Simulation summary

Calculations on orthorhombic Ti2Ni3Rh3 (Pmmm) with r2SCAN yield a main component V_zz of the EFG tensor at Ti of 0.58 ×10²¹ V/m², a η_Q(Ti) of 0.66, a magnitude of the Ti quadrupole coupling constant of 3.45 MHz and a highest Ti NQR frequency of 0.706 MHz.